DFT results

r²SCAN with HSE06 band edges run on hexagonal La3CoWO6S3 (P6_3/m, No. 176), point defect Mg_La, under the most favorable growth conditions for the defect (remark: further charges may be stable) finished: E_form at the VBM (q = +1) = 2.33 eV, E_form at the VBM (q = 0) = 1.87 eV, E_form at the VBM (q = -1) = 2.47 eV